Crystal & Space group & System & Functional & Mean outward NN displacement Δr around the defect [Å] & Maximum displacement of a host atom from its unrelaxed position [Å] \\
\hline
AlGaZr & Pnma & neutral antisite Zr on the Ga sublattice, supercell size: 24 atoms & r²SCAN & 0.072 & 0.174 \\
RuTa$_2$W & Fm$\bar{3}$m & neutral W vacancy, supercell size: 32 atoms & r²SCAN & -0.049 & 0.049 \\
CdS$_2$TeZn$_2$ & P3m1 & neutral Te vacancy, supercell size: 24 atoms & r²SCAN & -0.299 & 0.560 \\
Ba2Ag6As5 & I4/mmm & neutral Ag vacancy (4-fold site), 26-atom cell & r²SCAN & -0.025 & 0.097 \\
O$_6$Ti$_3$V & Pm & neutral O vacancy (site 6 of 6), supercell size: 30 atoms & PBEsol & 0.064 & 0.137 \\
LiAcSbH & P3m1 & neutral Sb vacancy, 32-atom cell & r²SCAN & -0.235 & 0.260 \\
PtPd3Ga4 & R3 & neutral Pd vacancy, 32-atom cell & r²SCAN & -0.052 & 0.141 \\
Ca$_2$Pd$_6$Sn & P$\bar{3}$ & neutral antisite Ca on the Pd sublattice, supercell size: 27 atoms & r²SCAN & 0.102 & 0.279 \\